First-principles data

## an O vacancy with added N near the interface of amorphous ZrO2 on amorphous SiO2, 0.3 Å into the amorphous ZrO2 from interface 1
HSE06 results
remark: one site in one model; a lower structure may be missing; the passivant doesn't stay bonded at the defect; includes a wider rearrangement of the stack; an unsure charge correction; not checked against measurements
N binding energy with E_F at the valence band edge of a-ZrO2 (free-atom reference, positive = bound): 4.63 eV

## oxygen vacancy with incorporated nitrogen near the interface between amorphous Al2O3 and the amorphous InGa3Zn2O8 beneath it, 2.6 Å into the amorphous InGa3Zn2O8 from interface 1
r2SCAN results
remark: one site in one model; includes a wider rearrangement of the stack; a lower structure may be missing; its depth differs with its charge; not checked against measurements
energy required to remove the N atom to a free neutral atom at fixed defect charge +2: 1.72 eV

## oxygen vacancy with incorporated nitrogen near the interface between amorphous HfO2 and the amorphous Al2O3 beneath it, 0.1 Å into the amorphous Al2O3 from interface 1
HSE06 results
remark: one site in one model; the defect moves or rebonds away from this site; a lower structure may be missing; includes a wider rearrangement of the stack; not checked against measurements
energy required to remove the N atom to a free neutral atom at fixed defect charge +2: 1.64 eV
dissociation energy for release of a free N atom, E_F at midgap of a-HfO2: 2.90 eV

## N-decorated V_O near the interface between the (001) face of monoclinic HfO2 and amorphous SiO2, 0.6 Å into the amorphous SiO2 from interface 1
HISS results
remark: one site in one model; the defect moves or rebonds away from this site; includes a wider rearrangement of the stack; not checked against measurements
energy required to remove the N atom to a free neutral atom at fixed defect charge +1: 4.52 eV
binding energy (positive if bound) relative to a free N atom (Fermi level at mid-gap of monoclinic HfO2): 2.22 eV

## an O vacancy with added N near the interface of amorphous HfO2 on amorphous InGa3Zn2O8, 5.8 Å into the amorphous HfO2 from interface 1
HISS results
remark: one site in one model; a lower structure may be missing; includes a wider rearrangement of the stack; not checked against measurements
N binding energy with E_F at the valence band edge of a-InGa3Zn2O8 (free-atom reference, positive = bound): 9.98 eV
dissociation energy for release of a free N atom, E_F at midgap of a-InGa3Zn2O8: 4.26 eV

## an As vacancy with added N near the interface of Al2O3 on As-terminated GaAs(001), 0.7 Å into the GaAs from interface 1, the upper As-terminated (001) face of GaAs against Al2O3
HSE06 results
remark: one site in one model; includes a wider rearrangement of the stack; the defect moves or rebonds away from this site; not checked against measurements
energy cost of removing the bound N as a free atom with E_F at mid-gap of GaAs: 6.53 eV
energy gain on capture of a neutral N atom from vacuum (Fermi level at the GaAs conduction-band minimum, positive if exothermic): 5.90 eV

## oxygen vacancy with incorporated nitrogen near the interface between amorphous La2O3 and the amorphous SiO2 beneath it, 1.8 Å into the amorphous La2O3 from interface 1
r2SCAN results
remark: one site in one model; the defect moves or rebonds away from this site; a lower structure may be missing; the passivant doesn't stay bonded at the defect; an unsure charge correction; its depth differs with its charge; not checked against measurements
N binding energy with E_F at the valence band edge of a-La2O3 (free-atom reference, positive = bound): 6.38 eV

## oxygen vacancy with an added nitrogen atom near the interface of amorphous Al2O3 deposited on β-Ga2O3(-201), 0.7 Å into the amorphous Al2O3 from interface 2
HSE06 results
remark: one site in one model; a lower structure may be missing; not checked against measurements
energy required to remove the N atom to a free neutral atom at fixed defect charge +2: 1.26 eV
binding energy (positive if bound) relative to a free N atom (Fermi level at mid-gap of β-Ga2O3): 1.79 eV

## V_O–N complex near the SiO2/GaN(1-100) interface, 0.7 Å into the amorphous SiO2 from interface 1
r2SCAN results
remark: one site in one model; the defect moves or rebonds away from this site; includes a wider rearrangement of the stack; not checked against measurements
energy required to remove the N atom to a free neutral atom at fixed defect charge +2: 3.34 eV
energy required to remove the N atom to a free neutral atom at fixed defect charge +1: 3.46 eV

## oxygen vacancy with incorporated nitrogen near the interface between amorphous Al2O3 and the amorphous InGaZnO4 beneath it, 2.0 Å into the amorphous Al2O3 from interface 2
HISS results
remark: one site in one model; a lower structure may be missing; the passivant doesn't stay bonded at the defect; includes a wider rearrangement of the stack; an unsure charge correction; its depth differs with its charge; not checked against measurements
dissociation energy for release of a free N atom, E_F at midgap of a-InGaZnO4: 1.73 eV

## an O vacancy with added N near the interface of orthorhombic Hf0.5Zr0.5O2(100) on amorphous Al2O3, 0.7 Å into the amorphous Al2O3 from interface 1
HSE06 results
remark: one site in one model; not checked against measurements
energy required to remove the N atom to a free neutral atom at fixed defect charge 0: 5.78 eV
binding energy (positive if bound) relative to a free N atom (Fermi level at the CBM of orthorhombic Hf0.5Zr0.5O2): 8.93 eV

## oxygen vacancy with incorporated nitrogen near the interface between amorphous Al2O3 and the amorphous InGaZn4O7 beneath it, 6.4 Å into the amorphous InGaZn4O7 from interface 1
r2SCAN results
remark: one site in one model; a lower structure may be missing; the passivant doesn't stay bonded at the defect; a nearby site is lower; a lower state of another sort isn't counted; includes a wider rearrangement of the stack; not checked against measurements
N binding energy with E_F at the valence band edge of a-InGaZn4O7 (free-atom reference, positive = bound): 3.49 eV